indium sulfide bromide (InSBr) [C2/m]; DFT (LDA) (remark: doubtful: it includes the strain energy of another functional's geometry); ΔH<sub>f</sub>: -0.84 eV/atom